* MnSn3V12 (Pmmm), 119Sn Mössbauer spectroscopy: r²SCAN average isomer shift relative to CaSnO3 or SnO2 1.45 mm/s
* Hf5Sn2 (Cmcm), 119Sn Mössbauer spectroscopy: r²SCAN average isomer shift relative to CaSnO3 or SnO2 1.57 mm/s
* ordered LaIr2Sn1.5Ge0.5 (P-4m2), 119Sn Mössbauer spectroscopy: r²SCAN average isomer shift relative to CaSnO3 or SnO2 1.53 mm/s
* α-Bi2O7Sn2 (Cc), 119Sn Mössbauer spectroscopy: r²SCAN average isomer shift relative to CaSnO3 or SnO2 0.09 mm/s
* Ag3Ba2PdSn4 (P-4m2), 119Sn Mössbauer spectroscopy: r²SCAN average isomer shift relative to CaSnO3 or SnO2 2.08 mm/s
* Co2La7Sn3 (Cmmm), 119Sn Mössbauer spectroscopy: r²SCAN average isomer shift relative to CaSnO3 or SnO2 1.87 mm/s
* PdPtSn2Sr (P4/nmm), 119Sn Mössbauer spectroscopy: r²SCAN average isomer shift relative to CaSnO3 or SnO2 1.80 mm/s
* β-LiSn (I41/amd), 119Sn Mössbauer spectroscopy: r²SCAN average isomer shift relative to CaSnO3 or SnO2 2.28 mm/s
* AsSSn3Te (P21/m), 119Sn Mössbauer spectroscopy: r²SCAN+rVV10 average isomer shift relative to CaSnO3 or SnO2 3.07 mm/s
* Pd12Sn7Y2 (P-3), 119Sn Mössbauer spectroscopy: r²SCAN average isomer shift relative to CaSnO3 or SnO2 1.68 mm/s
* Au3Sn8Sr3 (C2/m), 119Sn Mössbauer spectroscopy: r²SCAN average isomer shift relative to CaSnO3 or SnO2 2.41 mm/s
* F5OSn2 (C2/m), 119Sn Mössbauer spectroscopy: r²SCAN average isomer shift relative to CaSnO3 or SnO2 1.09 mm/s
* Ca2NiPdSn4 (Amm2), 119Sn Mössbauer spectrum: r²SCAN average isomer shift relative to CaSnO3 or SnO2 2.06 mm/s
* B2Ir6Sn5 (P-62m), 119Sn Mössbauer spectroscopy: r²SCAN average isomer shift relative to CaSnO3 or SnO2 1.57 mm/s
* AuS3SeSn2 (R-3m), 119Sn Mössbauer spectroscopy: r²SCAN+rVV10 average isomer shift relative to CaSnO3 or SnO2 2.07 mm/s
* AuNiSn4 (P21/c), 119Sn Mössbauer spectroscopy: r²SCAN average isomer shift relative to CaSnO3 or SnO2 2.38 mm/s
* MgSn2Sr (Pnma), 119Sn Mössbauer spectroscopy: r²SCAN average isomer shift relative to CaSnO3 or SnO2 2.05 mm/s
* Ca6SnGe2 (Immm), 119Sn Mössbauer spectrum: r²SCAN average isomer shift relative to CaSnO3 or SnO2 1.92 mm/s
* PtRh3Sn2 (Pmc21), 119Sn Mössbauer spectroscopy: r²SCAN average isomer shift relative to CaSnO3 or SnO2 1.36 mm/s
* C3Mo2Sc4Sn3 (C2/c), 119Sn Mössbauer spectroscopy: r²SCAN average isomer shift relative to CaSnO3 or SnO2 2.11 mm/s
* DyMn6Sn6 (P6/mmm), 119Sn Mössbauer spectroscopy: r²SCAN average isomer shift relative to CaSnO3 or SnO2 1.90 mm/s
* Ca3Sn4Te8 (C2/m), 119Sn Mössbauer spectroscopy: r²SCAN+rVV10 average isomer shift relative to CaSnO3 or SnO2 3.16 mm/s
* Ba3Mg3Sn8 (Immm), 119Sn Mössbauer spectroscopy: r²SCAN average isomer shift relative to CaSnO3 or SnO2 2.30 mm/s
* Fe6Sn23 (Fm-3m), 119Sn Mössbauer spectrum: r²SCAN average isomer shift relative to CaSnO3 or SnO2 2.55 mm/s
* Ca6N2Sn3Sr (Cmmm), 119Sn Mössbauer spectroscopy: r²SCAN average isomer shift relative to CaSnO3 or SnO2 1.92 mm/s
* LaRh4Sn3Sr2 (P-4m2), 119Sn Mössbauer spectroscopy: r²SCAN average isomer shift relative to CaSnO3 or SnO2 1.76 mm/s
* Sn5Te4S (I4/mmm), 119Sn Mössbauer spectrum: r²SCAN+rVV10 average isomer shift relative to CaSnO3 or SnO2 3.54 mm/s
* SSn3Te2 (Immm), 119Sn Mössbauer spectroscopy: r²SCAN+rVV10 average isomer shift relative to CaSnO3 or SnO2 3.59 mm/s
* Ni2Sn3 (P63/mmc), 119Sn Mössbauer spectroscopy: r²SCAN average isomer shift relative to CaSnO3 or SnO2 1.90 mm/s
* La6Al2Sn (Immm), 119Sn Mössbauer spectrum: r²SCAN average isomer shift relative to CaSnO3 or SnO2 1.89 mm/s
* Hf4VSn3 (I4/mcm), 119Sn Mössbauer spectrum: r²SCAN average isomer shift relative to CaSnO3 or SnO2 1.56 mm/s
* AuPd12Sn3 (P4/mmm), 119Sn Mössbauer spectroscopy: r²SCAN average isomer shift relative to CaSnO3 or SnO2 1.61 mm/s